First-principles data

According to r²SCAN, the Zr-Ti-Bi compound Zr₃Ti₂Bi₃ in P6₃/mcm, no. 193 has a ρλ along the worst axis of 34.4 ×10⁻¹⁶ Ω m² and a spin polarization of the current of -18 %.
According to HSE, the scandium zirconium sulfide ScZrS₃ in P-6c2, no. 188 has a computed band gap Eg of 0.00 eV.
According to r2SCAN+rVV10, the sodium gallium protactinium iodide NaGa₂PaI₈ in P2/m, no. 10 has a Vzz at the Na nucleus of -0.23 ×10²¹ V/m², an electric field gradient asymmetry η at the sodium nucleus of 0.73, an abs(CQ) for Na of 0.572 MHz, a highest Na NQR frequency of 0.310 MHz, a Vzz at the Ga nucleus of 4.77 ×10²¹ V/m² and an electric field gradient asymmetry η at the gallium nucleus of 0.25.
According to r2SCAN+rVV10, the potassium bismuth neptunium sulfide K₃Bi₃NpS₈ in R-3m, no. 166 has a magnitude of the Np spin magnetic moment with spin-orbit coupling of 2.79 μ_B.